r²SCAN run on rhombohedral Li2AuInCl6 in R3, rhombohedral finished: lowest zone-center optical phonon frequency (negative if imaginary) = 41.96 cm⁻¹, mean high-frequency relative permittivity = 3.440, n_avg (long-wavelength limit, mean over directions) = 1.855
r²SCAN run on tetragonal BaZn2GeAl in I4mm, tetragonal finished: near-Fermi-level density of states (DOS, window half-width ≈ 0.2 eV) = 0.316 states/eV per atom
GGA-PBEsol run on monoclinic CaLaN4 in C2, monoclinic finished: lowest zone-center optical phonon frequency (negative if imaginary) = 145.6 cm⁻¹, total EPC strength λ = 0.437, mean free path of electrons at 300 K = 5.787 nm
MACE-MPA-0+D3(BJ) (machine-learned potential) run on orthorhombic AuNCO in Cmcm, orthorhombic finished: volume per atom = 15.5 Å3/atom
MACE-MPA-0 (machine-learned potential) run on rhombohedral nickel(III) fluoride in R-3c, rhombohedral finished: ω_max(Γ) of the simulation cell = 399.7 cm⁻¹
GGA-PBEsol run on monoclinic HgIn2PbBr4 in C2/m, monoclinic finished: E_form = -0.73 eV atom⁻¹
r²SCAN run on trigonal MgZnS2 in P3m1, trigonal finished: isotropic average of the lattice thermal conductivity tensor at 300 K = 16.91 W/m-K, in-plane (⊥ c) lattice thermal conductivity at 300 K = 18.27 W/m-K, c-axis component of the lattice thermal conductivity tensor at 300 K = 14.20 W/m-K, Tr(κ_L)/3 at 300 K with zero isotopic mass variance = 17.67 W/m-K
PET-OMat-S (machine-learned potential) run on tetragonal GaB2N2P in I-4m2, tetragonal finished: volume per atom = 9.7 Å3/atom
r²SCAN run on rhombohedral CaMg2WO6 in R3, rhombohedral finished: mean high-frequency relative permittivity = 3.825, n_avg (long-wavelength limit, mean over directions) = 1.956, Δn (n_e − n_o) = -0.036
LC-ωPBE run on Ga2TaBiO8 in Cmmm, on the lattice of Ga2TaSbO8 finished: calculated lowest direct bandgap = 7.620 eV
SOGGA run on orthorhombic TiNbPd4 in Cmmm, orthorhombic finished: volume per atom = 15.1 Å3/atom
r²SCAN run on CaIr2Ge2 in I4/mmm finished: volume per atom = 17.9 Å3/atom